First-principles data

Calculations on Rh(C2H4)2(acac) adsorbed on the (111) facet of rhodium precovered with 10.2 H per square nanometre (1.57 nm² cell, acac: acetylacetonate) with rev-vdW-DF2 yield a shortest bond from adsorbate Rh to surface Rh of 3.07 Å, a shortest bond from adsorbate C to surface Rh of 2.17 Å, a shortest bond from adsorbate O to surface Rh of 2.09 Å, a longest Rh-C bond length within the adsorbate of 2.15 Å, a longest C-C bond length within the adsorbate of 1.52 Å and a longest Rh-O bond length within the adsorbate of 2.10 Å.